Simulation summary

Heusler Ni₂MnSn; DFT (r2SCAN); site magnetic moment (max.): 3.84 μ_B; net magnetization: 0.95 T; magnitude of the spin polarization at the Fermi level: 22 %; magnetic energy difference ΔE = E_other − E_FM (lowest-energy other order): 74 meV per magnetic atom [expt.: saturation magnetisation 0.754 T (full Heusler, approximate value)]